Simulation summary

## gaseous Si(NMe2)2, name: bis(dimethylamido)silicon
ωB97X-D3(BJ) results
Si–N distance (center to ligand): 1.727 Å
N–Si–N angle: 105 deg

## amorphous phase of In-Ga-Zn-O with 3:2:1 cation stoichiometry, Ga atom (bonded to 4 O at 1.81 to 1.89 Å), defect-free, quenched sample 1
r²SCAN with semicore states results
remark: such values missed their lab check; a learned potential made the glass
⁷¹Ga quadrupole coupling C_Q (eQV_zz/h): -15.4 MHz

## amorphous InGaZnO4 (cooled at 270 K/ps), Ga atom (bonded to 4 O at 1.81 to 1.91 Å) (the lower in coupling of 2 such), defect-free, quenched sample 6
r²SCAN with semicore states results
remark: such values missed their lab check; a learned potential made the glass
⁷¹Ga quadrupole coupling C_Q (eQV_zz/h): 13.5 MHz

## gaseous Se(iPr)2, name: diisopropylselenium
ωB97X-D3(BJ) results
zero-point energy EZP: 5.166 eV

## an isolated pair of neutral Mg and La atoms, lowest electronic state found, relative to the separate atoms
scalar-relativistic CCSD(T) results
remark: not checked against measurements
interatomic potential at 0.6 Å: 734.0 eV
interatomic potential at 0.7 Å: 444.8 eV
interatomic potential at 0.8 Å: 275.7 eV
interatomic potential at 0.9 Å: 179.4 eV
interatomic potential at 1 Å: 123.4 eV
interatomic potential at 1.1 Å: 88.50 eV

## substitutional F at the O site in a-InGaZnO with In:Ga:Zn = 1:1:2, mean over 3 sites with 2 Ga + 1 Zn around the replaced O
HSE06 results
remark: a learned potential made the glass; not checked against measurements
reaction energy for filling the oxygen vacancy with ½F2 (charge state +2 → +1, Fermi level at the CBM, negative if favorable): -4.35 eV

## bare Cu(111), reaction MoCl5 → MoCl4* + Cl* at a full inhibitor layer of ethanol (bound by EtOH → C2H5O* + ½ H2; 4.7 per nm²), 1.48 nm² cell
r²SCAN+rVV10 results
remark: not checked against measurements; the inhibitors move aside, over an unknown barrier
ΔE_rxn (separated reactants → adsorbed products): -2.84 eV

## orthorhombic CaRh2B2 (Fddd), r2SCAN structure, axes a < b < c
HSE06 results
average Fermi velocity: 5.26 ×10⁵ m/s

## bare (110) face of RuAl, surface Ru atom (bonded to 6 Al and 4 Ru, and to N of the adsorbate; 0.2 Å above the adsorbate-free surface's top heavy atom) beside reacted N2O (split into N2 (on Ru) and O (on Al and Ru)), coverage 1.00 per nm²
r²SCAN ΔSCF on r²SCAN+rVV10 geometries results
remark: its lab check passed, but had no case like this; other products may be lower
Ru 3d5/2 CLS relative to the substrate component: 0.47 eV
initial-state term of ΔEB(Ru 3d5/2) relative to the substrate line: 0.42 eV
final-state component of the Ru 3d5/2 CLS (referenced to the substrate line): 0.05 eV

## 3C-SiC, point defect Ru_C, neutral, 1e20 defects/cm³
PBEsol (partly with r²SCAN force constants) + T-matrix and Boltzmann transport results
remark: the same calculation in r2SCAN missed its lab check; may not be converged in the phonon mesh; from a small supercell, whose images affect the defect strongly
phonon thermal conductivity at 300 K with the defect's mass mismatch but unchanged force constants: 191 W/(m·K)
κ_lat at 300 K with the defect modeled as a pure force-constant perturbation: 246 W/(m·K)

## gas-phase SiBr4 + AlH3 ligand-exchange product complex before dissociation into SiHBr3 and AlH2Br, singlet
ωB97X-D3(BJ) results
r(Al–Br) for the bond made in the reaction: 2.29 Å
Mayer bond order (MBO) of the Al–Br bond created during the reaction: 1.05

## cubic boron nitride, Zn substituting for B, q = -1
r2SCAN results
N Bader charge averaged over 4 atoms located 1.8 Å from the center of the defect: -2.16 e
B Bader charge averaged over 12 atoms located 2.6 Å from the center of the defect: 2.23 e

## the gas-phase ion-pair formation e⁻ + GeH2(CF3) → GeH2⁺ (as loosely held pieces) + CF3⁻ + e⁻
CCSD(T)//ωB97X-D3(BJ) results
remark: not checked against measurements
thermochemical threshold Eth(0 K): 9.21 eV

## vacuum-separated HfO2 (100) slab containing 8 cation planes and constructed from the tetragonal structure (space group P42/nmc), indexed on a 3.6 × 3.6 × 5.2 Å cell, with 1 HF taken up on each face per 37 Å² cell
one-shot HSE06 on r²SCAN+rVV10 orbitals and geometries results
remark: this method missed its lab check; it may have no barrier to the lower form; sensitive to the arrangement of H; only metastable; the k-mesh can miss a band edge
ionisation potential from the bulk valence band maximum averaged over the two faces: 8.34 eV

## gas-phase reaction Sn(SiH3)Cl3 → SnCl3 + SiH3
ωB97M-V//PBE0-D3(BJ) results
BDE_298: 270.5 kJ/mol
Gibbs free energy of reaction at 298 K and 1 bar: 222 kJ/mol
Gibbs free energy of reaction at 500 K and 1 bar: 188 kJ/mol
Gibbs free energy of reaction at 700 K and 1 bar: 154 kJ/mol

## gas-phase dissociation B(vinyl)2⁺ → B(vinyl) + C2H3⁺
ωB97M-V//ωB97X-D3(BJ) results
remark: not checked against measurements
dissociation energy (T = 0 K): 6.31 eV

## a-InZnO (In:Zn = 1:1), Zn atom (bonded to 5 O; 3.93 Å from the defect) at an O vacancy (charge +2; the missing O was bonded to 1 In and 3 Zn; nearest metals Zn at 1.9 Å, In at 2.1 Å, Zn at 2.2 Å, Zn at 3.1 Å and Zn at 3.2 Å)
r2SCAN results
remark: not checked against measurements; a learned potential made the glass; without the cell's charged background, about 0.2 eV higher per unit of positive charge; with the core hole its sign may differ
Zn 1s binding energy shift in the initial-state approximation, relative to the Zn mean in the pristine film: -0.30 eV
Zn 1s BE shift (initial state only, same atom, defective minus pristine): 0.08 eV

## rock salt AlN with Cr on 8.33% of the cation sites, stress-free, one quasi-random Al44Cr4N48 cell
HSE06 on r²SCAN+rVV10 geometries results
remark: not checked against measurements; an electronic state is unsure
highest occupied level relative to that of the wurtzite phase, aligned at the anions: -0.89 eV
conduction band minimum relative to that of the wurtzite phase, anion-aligned: 0.77 eV

## clean InP(110), reaction H2S(g) → SH* + H* (dissociative adsorption; SH goes to the In atom and H to the P atom) at two top atoms that surface each other across a trough (bare In and bare P), 1.47 nm² cell
transition-state theory on RPBE//r²SCAN+rVV10 results
remark: r2SCAN+rVV10 missed its lab check on barriers
log10 k for the surface reaction of the adsorbed reactant (k in s⁻¹, 400 °C): 11.7
log10 k for the surface reaction of the adsorbed reactant (k in s⁻¹, 550 °C): 11.9
log10 k for the surface reaction of the adsorbed reactant (k in s⁻¹, 700 °C): 12.0

## wurtzite AlN with Sc on 41.7% of the cation sites, with the dopants filling adjacent basal planes in turn, stress-free, Al28Sc20N48 cell
r²SCAN+rVV10 results
V per cation: 23.89 Å³
axial ratio c/a: 1.579
mean u parameter: 0.3856

## Ru(0001) with a quarter monolayer of atomic oxygen adsorbed at hcp hollows in a (2×2) arrangement, Hf atom (bonded to 10 C and 2 Cl, and to O of the surface) of intact adsorbed HfCp2Cl2, coverage 0.99 per nm²
RPBE ΔSCF on r²SCAN+rVV10 geometries results
remark: its lab check passed, but had no case like this; its calibration, in a metal, may not carry over; less sure for a transition metal in a compound
Hf 4f7/2 binding energy (referenced to the Fermi level, calibrated to one measured line): 16.33 eV

## isolated neutral Si–Cu atom pair, lowest electronic state found, head-on collision, by centre-of-mass energy
scalar-relativistic LDA results
remark: not checked against measurements
r_min(E = 1 eV): 1.562 Å
r_min(E = 3 eV): 1.488 Å
r_min(E = 10 eV): 1.327 Å
r_min(E = 30 eV): 1.113 Å
r_min(E = 100 eV): 0.876 Å
r_min(E = 300 eV): 0.678 Å

## Fe adatom on suspended single-layer 1H-MoS2 with a single Nb_Mo substitution
r²SCAN+rVV10 results
remark: not checked against measurements; the path crosses beside the opening
ΔE‡ for passage through the sheet, relative to the landing site: 2.69 eV

## the gas-phase dissociative electron attachment e⁻ + GaHFCl → GaFCl⁻ + H
r²SCAN-D4//ωB97X-D3(BJ) results
remark: not checked against measurements
thermochemical threshold Eth(0 K): 0.35 eV